Pd6SnTe in No. 123 was studied in DFT-r2SCAN, where its number of electrons in occupied 5s states per Te atom equals 1.8, its normalized first moment of the occupied Te 5s projected density of states about E_F equals -12.33 eV, its number of electrons in occupied 5p states per Te atom equals 3.9 and its normalized first moment of the occupied Te 5p projected density of states about E_F equals -5.15 eV.
Within DFT-r2SCAN, La2AuZn5 in No. 63 is found to have a number of electrons in occupied 3d states per Zn atom of 10 and a normalized first moment of the occupied Zn 3d projected density of states about E_F of -7.36 eV.